Calculated properties

Crystal & Space group & Method & Result \\
\hline
CuSr$_2$Ge$_3$ & Fmmm & DFT (r2SCAN) & real permittivity ε′ at 633 nm 11; imaginary permittivity ε″ at 633 nm 18 \\
Sc12Ni6Pt & Im-3 & DFT (r2SCAN) & bulk elastic modulus 88 GPa \\